r2SCAN+D3(BJ) predicts that the neutral selenium vacancy (site 2 of 4) in Ga8TeSe4S3 (P3m1) (48-atom supercell, elemental reference states) has an E_f of 3.20 eV.

HISS+SOC predicts that a (0001)-oriented yttrium(III) fluoride surface (P-3c1) (10.4 Å thick layer) (remark: doubtful: it includes the strain energy of another functional's geometry) has a surface formation energy of 0.56 J m-2.

hybrid DFT (HSE06) predicts that a (100)-oriented Hf2CuIn surface (I4/mmm) (11.0 Å thick layer) has a density of states within about 0.2 eV of the Fermi energy of 0.632 states/eV per atom.

DFT (LDA) predicts that Nb3S4 (P-3m1) (remark: doubtful: it includes the strain energy of another functional's geometry) has a formation energy per atom of -1.33 eV per atom.